First-principles data

- In0.9375Ga0.0625As0.1875P0.8125/InP, strained to InP (001): HSE06 + spin-orbit coupling CBO (InP relative to In0.9375Ga0.0625As0.1875P0.8125) 0.081 eV, VBO (In0.9375Ga0.0625As0.1875P0.8125 relative to InP) 0.111 eV, computed energy gap of In0.9375Ga0.0625As0.1875P0.8125 1.192 eV, computed energy gap of InP 1.384 eV
- Ir (111)/corundum-structured Ga2O3 (0001) interface: r2SCAN+rVV10 with HSE06 band edges barrier height ΦBn 2.28 eV; vs experiment: Ir on Ga2O3 (β): Schottky barrier for electrons = 1.29 eV (n-type, e-beam evaporated contact, ideality factor 1.45, I-V)
- Ca2N on Cd2SeTe(001): r2SCAN energy per unit interface area -2.23 J/m^2
- CuPd(110) on La2O3(0001) (A-type sesquioxide structure): r2SCAN+rVV10 with HSE06 band edges barrier height ΦBn 2.72 eV
- Pm-3m CoGa(110) on R-3m BaSiF6(11-20): r2SCAN+rVV10 (remark: this method failed a lab check: work of separation) work of separation per unit area 0.35 J/m^2
- a-HfSiO4 covered by crystalline Nb3Ni, with 7 interfacial O atoms per nm²: r2SCAN (remark: a learned potential made the glass) work function of the separated electrode 3.952 eV, unrelaxed work of separation 1.669 J/m^2
- MoSi2-type OsAl2 (001) with an α-Ti3AlC2 (0001) overlayer: r2SCAN+rVV10 (remark: this method failed a lab check: work of separation) work of separation per unit area 3.59 J/m^2
- orthorhombic GeSe (100) with a cubic Ca3SnO (100) overlayer: r2SCAN+rVV10 work of separation per unit area 0.71 J/m^2, shortest nearest-neighbor distance across the interface 2.86 angstrom, interfacial dipole -1.86 eV
- Ru2Si/Si (100) interface, with segregated Se: r2SCAN with HSE06 band edges (remark: this method failed its lab check) barrier height ΦBn 0.46 eV, barrier height ΦBp 0.66 eV
- P63/mmc V2AlC(0001) on Pnma SnSe(100): r2SCAN+rVV10 with HSE06 band edges (remark: this method failed a lab check: a barrier's change between two metals on one substrate) barrier height ΦBn 0.79 eV, barrier height ΦBp 0.19 eV
- InP/In0.875Ga0.125As0.1875P0.8125, strained to InP (001): HSE06 + spin-orbit coupling CBO (In0.875Ga0.125As0.1875P0.8125 relative to InP) -0.081 eV, VBO (InP relative to In0.875Ga0.125As0.1875P0.8125) -0.118 eV, computed energy gap of InP 1.384 eV, computed energy gap of In0.875Ga0.125As0.1875P0.8125 1.185 eV
- P4/mmm TiAl(110) on P42/mnm MgSb2O6(100): r2SCAN+rVV10 with HSE06 band edges (remark: this method failed a lab check: a barrier's change between two metals on one substrate) barrier height ΦBn -0.21 eV, barrier height ΦBp 3.48 eV